r²SCAN+rVV10 gives the reaction Pt(MeCp)Me3 → Pt(MeCp)Me2* + Me* (dissociative adsorption) on bare Pt(111) (1.07 nm² cell) (remark: its electronic state is in doubt) a zero-point vibrational contribution to the energy of reaction, with the separated reactants as the zero of energy and the product as the final state of -0.03 eV.

r²SCAN+rVV10 gives the ligand transfer O* + BF3 → O-BF2* + F*, which hands F to a top Zr atom (originally bonded to 6 O) on bare (-111) surface of monoclinic ZrO2 (1.33 nm² supercell) (remark: the ligand ends on another atom) a difference in zero-point vibrational energy between the product and the separated reactants of 0.03 eV.

r²SCAN+rVV10 gives the etch step (*Ge)(*Si)SiCl2 + Cl2(g) → (*Ge)SiCl3 + *SiCl (Cl2 breaking the Si-Si back bond; once the site has reacted with 1 Cl2; Ge in place of one of the site's Si neighbours) on (100) silicon with a 2×1 dimer reconstruction and every dimer atom singly Cl-terminated (cell area 1.18 nm²) (remark: includes the strain of a crowded layer) a zero-point energy difference, product minus isolated reactants of 0.07 eV.

r²SCAN+rVV10 predicts that the reaction Ga-O + CH3OH → Ga-OCH3 + H-O of one molecule with one Ga-O bond in InGaZnO4 with an amorphous structure (for one 1.84 Å Ga–O bond chosen for its low-energy transition state, attacked Ga coordinated by 4 O, leaving O by 3 Ga, Ga–O–Ga angles 114° and 152° to that bond) (remark: a learned potential made the glass; other bonds change too; the attacked bond doesn't fully break) has a ZPE-corrected minus uncorrected reaction energy (both measured from the free gas and the empty glass) of 0.11 eV.

r²SCAN+rVV10 gives the reaction Ta-N + HCl → Ta-Cl + H-N of one molecule with one Ta-N bond in Ta3N5 with an amorphous structure (one representative bond of length 2.06 Å between the attacked Ta (bound to 5 N) and the departing N (bound to 4 Ta, at 100°, 112° and 134° to the bond)) (remark: a learned potential made the glass; other bonds change too; the molecule splits at another bond first; the attacked bond doesn't fully break) a ZPE-corrected minus uncorrected reaction energy (both measured from the free gas and the empty glass) of 0.18 eV.

r²SCAN+rVV10 predicts that the reaction O-GaEt2* + OH → O-GaEt(CH2CH2)* + H2O (hydrogen abstraction by a radical; following O-H* + GaEt3 → O-GaEt2* + C2H6; the grafted Ga is bonded to one O and one OH of the surface) on α-cristobalite SiO2(101) with 4.9 single silanols per nm² (1.63 nm² cell) has a ZPE correction to the reaction energy from separated reactants to separated products of -0.04 eV.

r²SCAN+rVV10 gives the reaction Si-O + HBr → Si-Br + H-O of one molecule with one Si-O bond in La2Si2O7 with an amorphous structure (single reaction site picked for a low TS: breaking bond 1.66 Å, first shell of attacked Si 4 O, first shell of leaving O 2 Si, angle at leaving atom 123°) (remark: a learned potential made the glass; other bonds change too) a ZPE-corrected minus uncorrected reaction energy (both measured from the free gas and the empty glass) of 0.15 eV.

r²SCAN+rVV10 gives the etch step (*Ge)(*GeH)GeI2 + I(g) → (*GeH)GeI3 + *Ge• (I• breaking the Ge-Ge back bond; once the site has reacted with 1 HI) on Ge(110) with one H on each top Ge atom (1.36 nm² supercell) (remark: without the halogen atom's spin-orbit coupling) a difference in zero-point vibrational energy between the product and the separated reactants of 0.02 eV.

r²SCAN+rVV10 gives the reaction B-N + HBr → B-Br + H-N of one molecule with one B-N bond in amorphous sp²-bonded BN (at one 1.48 Å bond picked for a low product, with the attacked B bonded to 3 N, and the leaving N to 3 B at angles of 102° and 143° to the bond) (remark: the glass is a bond-switching model; other bonds change too; the molecule splits at another bond first) a ZPE-corrected minus uncorrected reaction energy (both measured from the free gas and the empty glass) of 0.18 eV.

r²SCAN+rVV10 gives the etch step (*N)(*O)2Si(NH2) + H2O(g) → (*O)2Si(NH2)(OH) + *NH (H2O breaking the Si-N back bond) on a-Si2N2O with coverages of 1.7 nm⁻² for NH2, 3.4 nm⁻² for OH and 3.4 nm⁻² for NH (attack on the 1.72 Å bond of the Si with pre-reaction bonds to O (1.63, 1.64 Å) and N (1.71, 1.72 Å), in a cell of 1.18 nm²) (remark: its edge-sharing tetrahedra may be unusually reactive; one patch of a glass that a learned potential made; one site of one small amorphous model; the surface is metastable, as it has a lower form) a zero-point energy difference, product minus isolated reactants of 0.14 eV.

r²SCAN+rVV10 predicts that the etch step (*Ge)2(*SiH)Ge• + ClF3(g) → (*Ge)2(*SiH)GeF + ClF2(g) (the dangling bond taking F from ClF3) on (2×1)-reconstructed Si0.5Ge0.5(100) surface with each dimer atom terminated by one hydrogen atom (cell area 1.22 nm²) (remark: a structure isn't fully relaxed; one random arrangement of the alloy; other bonds change too) has a ZPE correction to the reaction energy (separated reactants → separated products) of -0.04 eV.

r²SCAN+rVV10 gives the reaction OH* + tBuOH → OtBu* + H2O (surface group's replacement) on hydroxylated rutile-SnO2(110) carrying 4.7 terminal OH nm⁻² and 4.7 bridging OH nm⁻² (1.29 nm² supercell) (remark: sensitive to the slab's thickness) a ZPE correction to the reaction energy, separated reactants → separated products of -0.12 eV.

r²SCAN+rVV10 gives the etch step *HfBr + HBr(g) → *HfBr-Br + H (on 1 O), where Br is shared with Hf (HBr splitting its H-Br bond; once the site has reacted with 1 HBr) on bare (-111) surface of monoclinic HfO2 (1.31 nm² supercell) (remark: other bonds change too; the product isn't quite the equation's) a difference in zero-point vibrational energy between the product and the separated reactants of 0.14 eV.

r²SCAN+rVV10 predicts that the reaction Sc-O + HF → Sc-F + H-O of one molecule with one Sc-O bond in Sc2O3 with an amorphous structure (one reaction site selected for a low transition state, bond length 2.06 Å, 6 O on the attacked Sc, 4 Sc on the leaving O, angles to that bond at O of 98°, 103° and 145°) (remark: a learned potential made the glass; other bonds change too; the molecule falls apart with no barrier; the attacked bond doesn't fully break) has a ZPE-corrected minus uncorrected reaction energy (both measured from the free gas and the empty glass) of 0.09 eV.

r²SCAN+rVV10 predicts that the etch step *TaF2 + *F → TaF3(g) (the Ta is an adatom, and takes F from the terrace) on Ta(110) with 0.8×10¹⁴ cm⁻² F adsorbed on the terrace (1.23 nm² supercell) (remark: a structure isn't fully relaxed) has a zero-point energy correction to the reaction energy, products separated of -0.04 eV.

r²SCAN+rVV10 gives the reaction O-H* + TaCl5 → O-TaCl4* + HCl (first ligand exchange) on hexagonal La2O3(0001) hydroxylated to 10.0 OH/nm² (1.20 nm² supercell) a ZPE correction to the reaction energy, separated reactants → separated products of -0.12 eV.

r²SCAN+rVV10 gives the reaction Ta-O + HCl → Ta-Cl + H-O of one molecule with one Ta-O bond in Ta2O5 with an amorphous structure (single reaction site picked for a low TS: breaking bond 1.89 Å, first shell of attacked Ta 5 O, first shell of leaving O 2 Ta, angle at leaving atom 160°) (remark: a learned potential made the glass; the attacked bond doesn't fully break) a ZPE-corrected minus uncorrected reaction energy (both measured from the free gas and the empty glass) of 0.17 eV.

r²SCAN+rVV10 predicts that the etch step (*N)SiF3 + CHF3(g) → *N(CHF2) + SiF4(g) (CHF3 breaking the last Si-N back bond; once the site has reacted with 2 HF) on amorphous Si3N4 with 4.3 F and 4.3 NH per nm² (at the Si that starts bonded to F at 1.57, F at 1.58, F at 1.58 and N at 1.67 Å, whose 1.67 Å bond breaks, 1.16 nm² cell) (remark: its edge-sharing tetrahedra may be unusually reactive; one patch of a glass that a learned potential made; one site of one small amorphous model; the surface is metastable, as it has a lower form) has a ZPE correction to the reaction energy (separated reactants → separated products) of 0.00 eV.

r²SCAN+rVV10 predicts that the etch step (*C)3CH + OH(g) → (*C)3C• + H2O(g) (OH• taking H) on diamond(111) with H on all top C atoms, one apiece (0.88 nm² supercell) has a ZPE correction to the reaction energy (separated reactants → separated products) of 0.01 eV.

r²SCAN+rVV10 predicts that the reaction Si-C + CH3OH → Si-OCH3 + H-C of one molecule with one Si-C bond in Si28B24N54C8H10 model of amorphous SiBCN with 8 at.% hydrogen (for one representative 1.81 Å Si–C bond, attacked Si coordinated by 2 N and 2 C, leaving C by 2 B and 2 Si, at 81°, 104° and 132° to the breaking bond) (remark: the glass is a bond-switching model; other bonds change too; this glass's gap and easiest reactions may be those of defects; the attacked bond doesn't fully break) has a ZPE-corrected minus uncorrected reaction energy (both measured from the free gas and the empty glass) of 0.05 eV.

r²SCAN+rVV10 predicts that the ligand transfer F* + SnCl4 → Cl* + SnFCl3, which hands Cl to a top Zn atom (originally bonded to 5 F) on ZnF2 (110) surface (1.65 nm² supercell) (remark: the product has a lower form) has a ZPE correction to the reaction energy (separated reactants → separated products) of 0.00 eV.

r²SCAN+rVV10 predicts that the reaction Si-N + HCl → Si-Cl + H-N of one molecule with one Si-N bond in Hf2Si2O5N2 with an amorphous structure (at one Si–N bond (1.75 Å) chosen for its low-lying transition state, where the attacked Si has 2 O and 2 N neighbors and the leaving N has 3 Si, at 110° and 120° to the bond) (remark: a learned potential made the glass; other bonds change too; the attacked bond doesn't fully break) has a ZPE-corrected minus uncorrected reaction energy (both measured from the free gas and the empty glass) of 0.17 eV.

r²SCAN+rVV10 gives the reaction B-O + H2S → B-SH + H-O of one molecule with one B-O bond in borophosphosilicate glass (BPSG) with 3 B and 2 P atoms per 14 Si atoms (Si28B6P4O75 cell) (breaking one 1.36 Å bond picked to give a low-energy product, where the target B has 3 bonds to O and the outgoing O has 1 to B and 1 to Si, meeting at 149°) (remark: the glass is a bond-switching model; other bonds change too) a ZPE-corrected minus uncorrected reaction energy (both measured from the free gas and the empty glass) of 0.15 eV.

r²SCAN+rVV10 gives the reaction GaCl2* → GaCl* + Cl* (decomposition of an adsorbed fragment; the group's Cl moves to a surface In atom that is three or more bonds from its site, and its Ga atom bonds to a surface N atom that is two bonds from its site) at two bonded surface atoms (In-H and N-GaCl2) on otherwise unpassivated InN(10-10) surface (1.61 nm² supercell) (remark: the initial surface has a lower form; the surface rearranged as it relaxed) a zero-point vibrational energy (ZPVE) correction to the reaction energy of -0.01 eV.

r²SCAN+rVV10 predicts that the etch step *RuO3 + *Cl → RuO3Cl(g) (the Ru is an adatom, and takes Cl from the terrace) on Ru(10-10) with 1.1 Cl per nm² on its terrace (0.92 nm² cell) (remark: r2SCAN+rVV10's magnetism here may be an artefact; the open-shell product is less sure) has a zero-point energy correction to the reaction energy, products separated of 0.00 eV.

r²SCAN+rVV10 predicts that the reaction SiH4 → SiH3* + H* (dissociative adsorption) on clean (0001) surface of Ti (1.19 nm² supercell) (remark: other bonds change too; r2SCAN+rVV10's magnetism here may be an artefact) has a zero-point vibrational contribution to the energy of reaction, with the separated reactants as the zero of energy and the product as the final state of -0.05 eV.